Computed values

According to HSE06 on r2SCAN geometries, an O atom (bonded to 1 In and 2 Ga; to 2 In and 2 Ga without the defect; 2.51 Å from the defect) at an O vacancy (charge +2; the missing O was bonded to 3 In and 1 Ga; nearest metals In at 2.3 Å, Ga at 2.4 Å, In at 2.6 Å, In at 2.8 Å and In at 3.8 Å) in amorphous In-Ga oxide (In:Ga = 1:1) (remark: such values missed their lab check; a learned potential made the glass) has a ¹⁷O quadrupolar coupling constant C_Q of 3.96 MHz. According to HSE06 on r2SCAN geometries, an O atom (bonded to 3 Ga; 3.99 Å from the defect) at an O vacancy (charge 0; the missing O was bonded to 3 Ga; nearest metals Ga at 1.3 Å, Ga at 1.4 Å, Ga at 3.0 Å, Ga at 3.2 Å and Ga at 3.5 Å) in amorphous Ga-Zn oxide (Ga:Zn = 5:1) (remark: such values missed their lab check; a learned potential made the glass; includes a lasting rearrangement of the glass) has a ¹⁷O quadrupolar coupling constant C_Q of 6.20 MHz. According to r2SCAN with semicore states, an O atom (bonded to 3 In at 2.04 to 2.12 Å) in amorphous oxide with a metal composition of In:Ga:Zn = 3:2:1 (defect-free, melt-quenched sample 5) (remark: such values missed their lab check; a learned potential made the glass) has a ¹⁷O quadrupolar coupling constant C_Q of 4.76 MHz. At the LAK on r2SCAN geometries level, an O atom (bonded to 3 Ga at 1.85 Å) in amorphous form of Ga₂O₃ (defect-free, melt-quenched sample 6) (remark: such values missed their lab check; a learned potential made the glass) shows a ¹⁷O quadrupolar coupling constant C_Q of 5.14 MHz. At the LAK on r2SCAN geometries level, an O atom (bonded to 2 Ga and 1 Zn at 1.82 to 2.00 Å) in amorphous In-Ga-Zn oxide (In:Ga:Zn = 2:1:3) (defect-free, quenched sample 5) (remark: such values missed their lab check; a learned potential made the glass) shows a ¹⁷O quadrupolar coupling constant C_Q of 4.01 MHz. According to LAK on r2SCAN geometries, an O atom (bonded to 4 Zn; 3.72 Å from the defect) at interstitial H (charge +1; as a hydroxyl; nearest metals Zn at 2.4 Å, Ga at 2.5 Å, Zn at 2.6 Å, Zn at 2.6 Å and Zn at 2.8 Å) in amorphous Ga-Zn oxide (Ga:Zn = 1:5) (remark: such values missed their lab check; a learned potential made the glass; includes a lasting rearrangement of the glass; the sign means little, as η is near 1) has a ¹⁷O quadrupolar coupling constant C_Q of -2.96 MHz. According to LAK on r2SCAN geometries, an O atom (bonded to 2 Ga and 1 Zn; 3.67 Å from the defect) at interstitial H (charge +1; as a hydroxyl; nearest metals Zn at 2.5 Å, Ga at 2.5 Å, Zn at 2.5 Å, Zn at 2.6 Å and Ga at 2.8 Å) in amorphous gallium zinc oxide with an atomic Ga:Zn ratio of 1:1 (remark: such values missed their lab check; a learned potential made the glass; includes a lasting rearrangement of the glass) has a ¹⁷O quadrupolar coupling constant C_Q of 5.39 MHz. At the HSE06 on r2SCAN geometries level, an O atom (bonded to 4 In; to 5 In without the defect; 2.76 Å from the defect) at an O vacancy holding one H (charge +1; as H on metal; the missing O was bonded to 4 In; nearest metals In at 2.0 Å, In at 2.2 Å, In at 2.3 Å, In at 2.6 Å and In at 3.6 Å) in amorphous indium gallium oxide with an atomic In:Ga ratio of 2:1 (remark: such values missed their lab check; a learned potential made the glass) shows a ¹⁷O quadrupolar coupling constant C_Q of -2.31 MHz. At the r²SCAN level, an O atom (bonded to 3 In; 2.91 Å from the defect) at interstitial H (charge +1; as a hydroxyl; nearest metals In at 2.5 Å, In at 2.7 Å, In at 2.9 Å, In at 3.2 Å and In at 3.3 Å) in amorphous indium gallium oxide with an atomic In:Ga ratio of 3:1 (remark: such values missed their lab check; a learned potential made the glass) shows a ¹⁷O quadrupolar coupling constant C_Q of 4.62 MHz and a ηQ of 0.45. At the LAK on r2SCAN geometries level, an O atom (bonded to 3 In and 1 Zn; 2.34 Å from the defect) at interstitial H (charge -1; as H on metal; nearest metals Zn at 1.7 Å, Zn at 2.0 Å, In at 2.0 Å, In at 2.8 Å and Zn at 3.3 Å) in amorphous In-Zn oxide (In:Zn = 1:2) (remark: such values missed their lab check; a learned potential made the glass; it may ionize in a larger cell; usually not the lowest form at this charge) shows a ¹⁷O quadrupolar coupling constant C_Q of 2.21 MHz. At the HSE06 on r2SCAN geometries level, an O atom (bonded to 2 Ga and 1 Zn; 3.90 Å from the defect) at an O vacancy (charge +2; the missing O was bonded to 2 In, 1 Ga and 1 Zn; nearest metals Ga at 2.1 Å, In at 2.3 Å, Zn at 2.6 Å, In at 3.1 Å and Zn at 3.3 Å) in amorphous oxide with a metal composition of In:Ga:Zn = 1:2:1 (remark: such values missed their lab check; a learned potential made the glass) shows a ¹⁷O quadrupolar coupling constant C_Q of 5.97 MHz. At the LAK on r2SCAN geometries level, an O atom (bonded to 2 Ga and 1 Zn; 3.09 Å from the defect) at an O vacancy with one H 2.8 Å away (charge -1; as H on metal; the missing O was bonded to 3 Ga; the metals nearest to the vacant site are Ga at 1.5 Å, Ga at 1.6 Å, Ga at 2.5 Å, Zn at 3.3 Å and Zn at 3.7 Å) in amorphous Ga-Zn oxide (Ga:Zn = 1:2) (remark: such values missed their lab check; a learned potential made the glass; metals trap two of the electrons, and in HSE06 such forms are almost never as stable as charge +1; the sign means little, as η is near 1) shows a ¹⁷O quadrupolar coupling constant C_Q of 4.39 MHz. At the HSE06 on r2SCAN geometries level, an O atom (bonded to 4 Zn; 3.99 Å from the defect) at interstitial H (charge +1; as a hydroxyl; nearest metals Zn at 2.4 Å, Zn at 2.4 Å, Zn at 2.6 Å, Ga at 2.8 Å and Zn at 2.8 Å) in amorphous oxide with a metal composition of In:Ga:Zn = 1:3:6 (remark: such values missed their lab check; a learned potential made the glass; includes a lasting rearrangement of the glass) shows a ¹⁷O quadrupolar coupling constant C_Q of -2.47 MHz. According to LAK on r2SCAN geometries, an O atom (bonded to 2 In and 1 Ga; 2.42 Å from the defect) at interstitial H (charge +1; as a hydroxyl; nearest metals Zn at 2.3 Å, In at 2.6 Å, In at 2.6 Å, In at 2.6 Å and In at 3.0 Å) in amorphous oxide with a metal composition of In:Ga:Zn = 3:1:1 (remark: such values missed their lab check; a learned potential made the glass; the structure isn't a minimum in HSE06; includes a lasting rearrangement of the glass; the sign means little, as η is near 1) has a ¹⁷O quadrupolar coupling constant C_Q of 4.42 MHz. At the LAK on r2SCAN geometries level, an O atom (bonded to 1 In and 2 Ga; 3.24 Å from the defect) at an O vacancy (charge 0; the missing O was bonded to 1 In and 2 Ga; nearest metals Ga at 1.7 Å, In at 1.8 Å, Ga at 2.4 Å, Ga at 3.4 Å and Ga at 3.4 Å) in amorphous indium gallium oxide with an atomic In:Ga ratio of 1:2 (remark: such values missed their lab check; a learned potential made the glass; it may ionize in a larger cell) shows a ¹⁷O quadrupolar coupling constant C_Q of 3.88 MHz. According to LAK on r2SCAN geometries, an O atom (bonded to 1 In and 2 Ga; 1.44 Å from the defect) at an O vacancy holding one H (charge -1; as H on metal; the missing O was bonded to 3 Ga; nearest metals Ga at 1.7 Å, Ga at 1.8 Å, Ga at 2.2 Å, In at 3.2 Å and Ga at 3.4 Å) in amorphous indium gallium oxide with an atomic In:Ga ratio of 1:5 (remark: such values missed their lab check; a learned potential made the glass; metals trap two of the electrons, and in HSE06 such forms are almost never as stable as charge +1) has a ¹⁷O quadrupolar coupling constant C_Q of -5.24 MHz. At the HSE06 on r2SCAN geometries level, an O atom (bonded to 4 In; 2.46 Å from the defect) at interstitial H (charge +1; as a hydroxyl; nearest metals In at 2.6 Å, Zn at 2.6 Å, In at 2.7 Å, In at 2.7 Å and In at 3.0 Å) in amorphous indium zinc oxide with an atomic In:Zn ratio of 2:1 (remark: such values missed their lab check; a learned potential made the glass; includes a lasting rearrangement of the glass) shows a ¹⁷O quadrupolar coupling constant C_Q of -2.02 MHz. At the LAK on r2SCAN geometries level, an O atom (bonded to 3 In; to 4 In without the defect; 1.57 Å from the defect) at an O vacancy (charge +2; the missing O was bonded to 3 In and 1 Zn; nearest metals Zn at 1.3 Å, In at 2.3 Å, In at 2.4 Å, In at 2.9 Å and Zn at 3.2 Å) in amorphous indium zinc oxide with an atomic In:Zn ratio of 5:1 (remark: such values missed their lab check; a learned potential made the glass; includes a lasting rearrangement of the glass) shows a ¹⁷O quadrupolar coupling constant C_Q of 4.63 MHz. At the HSE06 on r2SCAN geometries level, an O atom (bonded to 4 Zn; 3.15 Å from the defect) at an O vacancy (charge +2; the missing O was bonded to 4 Zn; nearest metals Zn at 2.1 Å, Zn at 2.4 Å, Zn at 2.5 Å, Zn at 3.1 Å and Zn at 3.2 Å) in amorphous indium zinc oxide with an atomic In:Zn ratio of 1:5 (remark: such values missed their lab check; a learned potential made the glass; includes a lasting rearrangement of the glass) shows a ¹⁷O quadrupolar coupling constant C_Q of 2.56 MHz. At the HSE06 on r2SCAN geometries level, an O atom (bonded to 3 Ga; 3.75 Å from the defect) at an O vacancy holding one H (charge +1; as H on metal; the missing O was bonded to 2 Ga; nearest metals Ga at 1.8 Å, Ga at 2.4 Å, Zn at 2.7 Å, Ga at 2.9 Å and Zn at 3.0 Å) in amorphous oxide with a metal composition of In:Ga:Zn = 1:4:1 (remark: such values missed their lab check; a learned potential made the glass) shows a ¹⁷O quadrupolar coupling constant C_Q of 5.31 MHz. At the HSE06 on r2SCAN geometries level, an O atom (bonded to 2 Ga and 1 Zn; 2.83 Å from the defect) at an O vacancy holding one H (charge +1; as H on metal; the missing O was bonded to 2 Ga and 1 Zn; nearest metals Ga at 1.6 Å, Zn at 2.4 Å, Ga at 2.4 Å, Ga at 3.1 Å and Ga at 3.1 Å) in amorphous gallium zinc oxide with an atomic Ga:Zn ratio of 2:1 (remark: such values missed their lab check; a learned potential made the glass) shows a ¹⁷O quadrupolar coupling constant C_Q of 6.04 MHz. According to r²SCAN, an O atom (bonded to 2 In, 1 Ga and 1 Zn; 2.45 Å from the defect) at an O vacancy (charge +2; the missing O was bonded to 4 In; nearest metals In at 2.0 Å, In at 2.6 Å, In at 2.6 Å, In at 2.7 Å and In at 3.6 Å) in amorphous oxide with a metal composition of In:Ga:Zn = 4:1:1 (remark: such values missed their lab check; a learned potential made the glass; includes a lasting rearrangement of the glass) has a ¹⁷O quadrupolar coupling constant C_Q of 4.53 MHz and a ηQ of 0.13. At the r²SCAN level, an O atom (bonded to 1 In and 3 Zn; to 1 In and 2 Zn without the defect; 3.31 Å from the defect) at interstitial H (charge -1; as a hydroxyl; nearest metals Zn at 2.5 Å, Zn at 2.6 Å, Zn at 2.7 Å, Zn at 2.7 Å and Zn at 2.8 Å) in amorphous indium zinc oxide with an atomic In:Zn ratio of 1:3 (remark: such values missed their lab check; a learned potential made the glass; it may ionize in a larger cell; metals trap two of the electrons, and in HSE06 such forms are almost never as stable as charge +1; includes a lasting rearrangement of the glass) shows a ¹⁷O quadrupolar coupling constant C_Q of -2.90 MHz and a ηQ of 0.88. According to r²SCAN, an O atom (bonded to 2 In and 1 Ga; 3.80 Å from the defect) at an O vacancy holding one H (charge -1; as H on metal; the missing O was bonded to 1 In and 3 Zn; nearest metals Zn at 1.7 Å, Zn at 1.9 Å, In at 2.0 Å, Zn at 2.1 Å and Zn at 3.3 Å) in amorphous oxide with a metal composition of In:Ga:Zn = 3:1:2 (remark: such values missed their lab check; a learned potential made the glass; it may ionize in a larger cell; metals trap two of the electrons, and in HSE06 such forms are almost never as stable as charge +1) has a ¹⁷O quadrupolar coupling constant C_Q of 4.70 MHz and a ηQ of 0.45. According to LAK on r2SCAN geometries, an O atom (bonded to 1 Ga and 3 Zn; to 1 Ga and 2 Zn without the defect; 3.58 Å from the defect) at interstitial H (charge -1; as a hydroxyl; nearest metals Zn at 2.6 Å, Zn at 2.7 Å, In at 3.0 Å, Ga at 3.5 Å and In at 3.8 Å) in reduced-density amorphous InGaZnO₄ (ρ = 4.75 g cm⁻³) (remark: such values missed their lab check; a learned potential made the glass; the structure isn't a minimum in HSE06; metals trap two of the electrons, and in HSE06 such forms are almost never as stable as charge +1; includes a lasting rearrangement of the glass) has a ¹⁷O quadrupolar coupling constant C_Q of -3.17 MHz. According to r2SCAN with semicore states, an O atom (bonded to 1 In, 1 Ga and 1 Zn at 1.92 to 2.05 Å) in amorphous oxide with a metal composition of In:Ga:Zn = 1:3:2 (defect-free, melt-quenched sample 8) (remark: such values missed their lab check; a learned potential made the glass) has a ¹⁷O quadrupolar coupling constant C_Q of 3.57 MHz. According to r²SCAN, an O atom (bonded to 2 In and 2 Zn; 3.63 Å from the defect) at an O vacancy (charge 0; the missing O was bonded to 1 In and 3 Zn; nearest metals In at 1.5 Å, Zn at 1.9 Å, Zn at 2.2 Å, Zn at 2.9 Å and Zn at 3.3 Å) in amorphous indium zinc oxide with an atomic In:Zn ratio of 1:1 (remark: such values missed their lab check; a learned potential made the glass) has a ¹⁷O quadrupolar coupling constant C_Q of -1.15 MHz and a ηQ of 0.40.